Calculated properties

| Compound | Space group | System | experiment | Functional | Remark | Result |
|---|---|---|---|---|---|---|
| In₂Te | Cmcm | - | - | r2SCAN | - | lowest zone-center optical phonon frequency (negative if imaginary) 23.89 cm⁻¹ |
| ZnNi₂Ga | Fm3̄m | - | - | PBEsol | - | lowest zone-center optical phonon frequency (negative if imaginary) 168.6 cm⁻¹ |
| AuSbTe | C2/c | - | - | PBEsol | - | lowest zone-center optical phonon frequency (negative if imaginary) 35.33 cm⁻¹ |
| NaInSe2 | P-3m1 | -2% biaxial strain in the (0001) plane | - | PBEsol | - | lowest zone-center optical phonon frequency (negative if imaginary) 106.1 cm⁻¹ |
| Zr₂CuZn₆ | P6/mmm | - | - | PBEsol | - | lowest zone-center optical phonon frequency (negative if imaginary) 57.83 cm⁻¹; phonon-limited in-plane resistivity ρab at 300 K 50.18 μΩ cm; e-ph resistivity at 300 K (I ∥ c) 17.96 μΩ cm; λep 0.578; conduction-electron mean free path at 300 K 4.617 nm |
| NaO₂Cl | C2/c | - | - | MACE-MPA-0 (machine-learned potential) | - | lowest zone-center optical phonon frequency (negative if imaginary) 65.96 cm⁻¹ |
| Pd3Cu5 | Cmmm | - | - | r2SCAN | - | lowest zone-center optical phonon frequency (negative if imaginary) 72.74 cm⁻¹ |
| PtNiSi | P4₂/mmc | - | - | GAM | - | lowest zone-center optical phonon frequency (negative if imaginary) 123.2 cm⁻¹ |
| LaScAu₂O₆ | P2/m | - | - | PBEsol | - | lowest zone-center optical phonon frequency (negative if imaginary) -56.12 cm⁻¹ |
| Th₂NAsO | P3m1 | +1.5% biaxial strain in the (0001) plane | - | PBEsol | - | lowest zone-center optical phonon frequency (negative if imaginary) 91.31 cm⁻¹ |
| SrAg₂Y | Fm3̄m | - | - | LDA | - | lowest zone-center optical phonon frequency (negative if imaginary) 64.14 cm⁻¹ |
| B19 TiPd | - | +1.12% shear strain between [001] and [100] | - | HSE06 | - | lowest zone-center optical phonon frequency (negative if imaginary) 81.83 cm⁻¹ |
| HfAg₂ | P4/nmm | at 7.5 GPa | - | r2SCAN | - | lowest zone-center optical phonon frequency (negative if imaginary) 71.50 cm⁻¹ |
| BeZn₂SeTe₂ | P6₃mc | - | - | r2SCAN+D3(BJ)-ATM | - | lowest zone-center optical phonon frequency (negative if imaginary) 30.18 cm⁻¹; relative permittivity εr (electronic contribution, averaged over directions) 6.992; mean long-wavelength refractive index 2.644 |
| barium hexafluoroiridate(IV) (BaIrF₆) | R3̄m | - | - | SevenNet-l3i5 (machine-learned potential) | - | lowest zone-center optical phonon frequency (negative if imaginary) 11.91 cm⁻¹ |
| Ta₃Ni | P4/mmm | - | - | PET-OMat-S (machine-learned potential) | - | lowest zone-center optical phonon frequency (negative if imaginary) 90.08 cm⁻¹ |
| Ba₄C₃F | Pm3̄m | - | - | SevenNet-0 (machine-learned potential) | - | lowest zone-center optical phonon frequency (negative if imaginary) 60.53 cm⁻¹ |
| Sc6Sn2O | Fm-3m | - | - | HSE06 | - | lowest zone-center optical phonon frequency (negative if imaginary) 101.0 cm⁻¹ |
| AuNO3 | R-3c | - | - | SevenNet-l3i5 (machine-learned potential) | - | lowest zone-center optical phonon frequency (negative if imaginary) -73.56 cm⁻¹ |
| AuTlBr4 | C2/m | -2.25% biaxial strain in the (010) plane, other dimensions held | - | r2SCAN+rVV10 | - | lowest zone-center optical phonon frequency (negative if imaginary) 41.38 cm⁻¹ |
| HfZrS₂Te₂ | P3̄m1 | +0.5% biaxial strain in the (0001) plane | - | rVV10 | - | lowest zone-center optical phonon frequency (negative if imaginary) 25.39 cm⁻¹ |
| K₃Cu₃P₂ | R3̄m | at 1 GPa | - | PBEsol | - | lowest zone-center optical phonon frequency (negative if imaginary) 88.33 cm⁻¹ |
| CdZnSeTe | R3m | - | - | vdW-DF-C09 | - | lowest zone-center optical phonon frequency (negative if imaginary) 14.68 cm⁻¹ |
| ScNiCoIn | F4̄3m | on the lattice of ScIrCoIn | - | GAM | - | lowest zone-center optical phonon frequency (negative if imaginary) 165.0 cm⁻¹ |
| Zn₆S₅Te | Cm | +2% uniaxial strain along [010] | - | Stillinger-Weber (force field) | - | lowest zone-center optical phonon frequency (negative if imaginary) 71.46 cm⁻¹ |
| K₄IClBr₂ | I4̄ | +1.5% biaxial strain in the (001) plane | - | PBEsol | - | lowest zone-center optical phonon frequency (negative if imaginary) 33.89 cm⁻¹; relative permittivity εr (electronic contribution, averaged over directions) 2.131; mean long-wavelength refractive index 1.460; ne − no -0.006 |
| Rh₇Co | Fm3̄m | - | - | r2SCAN | not the ground state | lowest zone-center optical phonon frequency (negative if imaginary) 117.5 cm⁻¹ |
| calcium oxide (CaO) | - | +1.6% biaxial strain in the (111) plane | unstrained CaO (NaCl type, Fm-3m): electronic permittivity 3.28; unstrained CaO (cubic, Fm-3m): refractive index 1.837 (293 K) | r2SCAN+D3(BJ)-ATM | - | lowest zone-center optical phonon frequency (negative if imaginary) 272.2 cm⁻¹; relative permittivity εr (electronic contribution, averaged over directions) 3.519; mean long-wavelength refractive index 1.876; ne − no -0.011 |
| LaAs₂O₄Br | P4/mmm | - | - | PBEsol | - | lowest zone-center optical phonon frequency (negative if imaginary) -232.0 cm⁻¹ |
| lead dioxide (PbO₂) | I4/m | -3% uniaxial strain along [110] | - | r2SCAN | - | lowest zone-center optical phonon frequency (negative if imaginary) 46.74 cm⁻¹ |
| Hf₂MoIn | P4/mmm | at 6 GPa | - | WC | - | lowest zone-center optical phonon frequency (negative if imaginary) 98.31 cm⁻¹ |
| Mg₃Rh₂Au | Cmmm | - | - | PBEsol | - | lowest zone-center optical phonon frequency (negative if imaginary) 72.92 cm⁻¹; λep 0.103; conduction-electron mean free path at 300 K 35.76 nm |